Computed values

At the DFT-PBEsol level, a neutral Ga interstitial in Ca2Au4AgGa3 (P-4m2) (30-atom cell, from the pure elements) shows a defect formation energy of 0.75 eV.
According to DFT-HSE06, a neutral H interstitial in Ag2TeS (Cmc21) (32-atom cell, from the pure elements) (remark: doubtful: it includes the strain energy of another functional's geometry) has a defect formation energy of 0.60 eV.